Computed values

| Compound | Symmetry | System | observed | Theory | Remark | Surface energy γ [J/m^2] |
|---|---|---|---|---|---|---|
| tetragonal Ir₈Ta | I4/mmm | (211) facet | - | r2SCAN | - | 2.93 |
| kagome SnFe | P6/mmm | (10-10) facet | - | r2SCAN | - | 1.02 |
| Ruddlesden–Popper Sn₂Sr₃O₇ | Cmc2₁ | (001) facet | - | r2SCAN | - | 0.78 |
| monoclinic ZnRb₂I₄ | P2₁/m | (11-2) facet | - | r2SCAN | - | 0.11 |
| monoclinic CaGe₄O₉ | C2 | (130) facet | - | r2SCAN | - | 1.21 |
| SnGeTeSe | Pmc21 | (110) surface | - | r²SCAN+rVV10 | perhaps lowered by a distortion | 0.36 |
| tetragonal AlIn₂Na₃Te₆ | I-42d | (105) facet | - | r²SCAN+rVV10 | - | 0.39 |
| rhombohedral InZn₇Mg₆Te₇Se₇ | R3 | (0001) facet | - | r2SCAN | may be polar | 0.54 |
| orthorhombic Ni₇Sc₃B₂ | Cmmm | (131) facet, spin polarization neglected | - | r2SCAN | - | 2.03 |
| tetragonal Pt₇Mn₈Si | I4/mmm | (101) facet | - | r2SCAN | - | 1.82 |
| hexagonal Mn₅Si₃ | P6₃/mcm | (10-10) facet | - | r2SCAN | - | 2.07 |
| monoclinic AlCa₃NaAs₂Se₂ | P2₁/c | (001) facet | - | r²SCAN+rVV10 | - | 0.54 |
| 6H-SiC | P63mc | (10-11) surface | SiC (phase not stated): mean surface energy 2.8 J/m² (ceramic) | r²SCAN+rVV10 | may be polar | 3.73 |
| YCu3Au2 | R3m | (02-21) surface | - | r2SCAN | - | 1.43 |
| hexagonal CdHgCaF₆ | P-6 | (10-10) facet | - | r²SCAN+rVV10 | - | 0.71 |
| monoclinic K₂TiO₄ | C2/c | (001) facet | - | r2SCAN | - | 0.52 |